First-principles data

Within DFT (r2SCAN), FeAl5 (Pmma, No. 51) is found to have a log-log slope of magnetic moment versus volume of 5.30 and a bulk modulus B of 77.7 GPa.
Within DFT (r2SCAN), La4Y5 (I4/mmm, No. 139) is found to have a log-log slope of magnetic moment versus volume of 1.68 and a bulk modulus B of 30.0 GPa.
Within r2SCAN+rVV10, Ba7AgBi2O2 (I4/mmm, No. 139) is found to have a log-log slope of magnetic moment versus volume of -0.15 and a bulk modulus B of 34.6 GPa.
Within r2SCAN+rVV10, Mn2TiSe3 (Pm) is found to have a log-log slope of magnetic moment versus volume of 0.33 and a bulk modulus B of 40.8 GPa.
MnAl2 (Cmmm, No. 65) was studied in DFT (r2SCAN), where its log-log slope of magnetic moment versus volume equals 1.20 and its bulk modulus B equals 94.0 GPa.
Fe5Sn (P-3m1, No. 164) was studied in DFT (r2SCAN), where its log-log slope of magnetic moment versus volume equals 0.65 and its bulk modulus B equals 142 GPa.
Within DFT (r2SCAN), SrCa11 (P6/mmm, No. 191) is found to have a log-log slope of magnetic moment versus volume of -0.68 and a bulk modulus B of 16.4 GPa.
Y8Zn2Ga (C2/m, No. 12) was studied in DFT (r2SCAN), where its log-log slope of magnetic moment versus volume equals 2.15 and its bulk modulus B equals 50.0 GPa.
Within DFT (r2SCAN), Co2Ga (Pnma, No. 62) is found to have a log-log slope of magnetic moment versus volume of 0.54 and a bulk modulus B of 162 GPa.
Within r2SCAN+U, NbVO4 (P2/c, No. 13) is found to have a log-log slope of magnetic moment versus volume of 0.33 and a bulk modulus B of 210 GPa.
Within DFT (r2SCAN), Ti3PdO (I4/mcm) is found to have a log-log slope of magnetic moment versus volume of 5.03 and a bulk modulus B of 173 GPa.
Within DFT (r2SCAN), Mn2NbGa (Fm-3m) is found to have a log-log slope of magnetic moment versus volume of 1.03 and a bulk modulus B of 114 GPa.